First-principles data

With PBE, we obtain for AlCuSiSe4 in I-4, no. 82 (-1.5% biaxial strain in the (001) plane) an out-of-plane strain ε_⊥ for the (001) orientation of 1.342 %.
With MS2, we obtain for L21 SnNiCu2 a density of states N(E) averaged over approximately E_F ± 0.2 eV of 0.405 states/eV per atom and an average electron speed at the Fermi level of 7.863 10⁵ m/s.
With r²SCAN, we obtain for Zr2AlC MAX phase in P63/mmc (-2% biaxial strain in the (0001) plane) a cell volume per atom of 16.9 Å³/atom.
With PBE+D3(BJ), we obtain for AsSbSeTe2 in P2_1/m, no. 11 a density ρ of 6.408 g/cm^3, a mean nearest-neighbour distance of 2.837 angstrom, a cell parameter a of 7.040 angstrom, a b-axis lattice constant of 4.056 angstrom, a c-axis lattice parameter of 9.916 angstrom and an interaxial angle β in the conventional cell of 103.7 °.
Calculations on ScGe2SbS5 in P3m1, no. 156 with LDA yield a cell volume per atom of 20.3 Å³/atom.
With LDA, we obtain for HfSn2GeSi2N8 in Pm, no. 6 (+1.6% biaxial strain in the (001) plane) a m_e* of 0.32 m_0.
With revTPSS, we obtain for intermetallic W3Mo2 in Fmmm, no. 69 (+2% biaxial strain in the (001) plane, other dimensions held) a density of states N(E) averaged over approximately E_F ± 0.2 eV of 0.508 states/eV per atom.
With LDA, we obtain for wurtzite ZnS in P63mc (+2.4% uniaxial strain along [11-20], other dimensions held) an elastic strain energy of 4.507 meV/atom and a uniaxial stress (tension positive) of 3.165 GPa.